r2SCAN on HSE06 geometries gives a lanthanum–zirconium defect pair (La_Hf–Zr_Hf) in monoclinic HfO₂ [P2₁/c] (charge 0, spin 1/2, about C1 symmetry, nucleus: Hf with 7 O at 2.00 to 2.29 Å, 2.1 Å from the atom with the most spin) (remark: the isotropic part lacks core polarization) an isotropic ¹⁷⁷Hf hyperfine coupling a of -19.6 MHz and an axial ¹⁷⁷Hf hyperfine coupling b (A∥ = a + 2b) of -1.08 MHz.